Calculated properties

Compound	Space group	Method	Nearest neighbours (Pt–Ge) [Å]	Nearest neighbours (Mg–Pt) [Å]
Mg3Pt4Ge4	Immm	DFT-r2SCAN	2.43	2.82